{"compound": "[Ba(NO₃)(H₂O)₈]+ in water", "system": "bicapped square antiprismatic, singlet, ligand bound by 2 O; ligand, in any protonation state: nitrate", "method": "B3LYP-D4/C-PCM with 12 explicit outer waters", "mean bond length from Ba to the ligand's O [Å]": 2.998, "mean bond length from Ba to water [Å]": 2.899, "number of hydrogen bonds donated to the outer waters": 14, "number of hydrogen bonds accepted from the outer waters": 7}